HfSSe (space group P6̄m2), neutral vacancy on the Hf sublattice (next to 6 Se), 24 atoms per supercell, pure elements as reference by rev-vdW-DF2 (remark: doubtful: it includes the strain energy of another functional's geometry) => energy of formation 5.06 eV